Within HSE06, the In_Hf-Vac_O complex in monoclinic hafnium oxide in P2_1/c (oxygen site having 3 hafnium neighbours, mean distance 2.08 Å, excess of spin-up over spin-down worth 1 μB at charge +2 and 0 μB at charge +1) (remark: the host also self-traps holes; from an extrapolated curve; such barriers missed their lab check, and real ones can be far lower) is found to have a height of the crossing point above the initial-state minimum in the configuration coordinate diagram, hole capture at q = +1 of 0.19 eV and a Marcus-theory energy barrier to hole capture, initial charge +1 of 0.21 eV.